Simulation summary

r2SCAN+rVV10 run on Th2Te (space group I4/mmm) finished: net moment = 0.00 μB/atom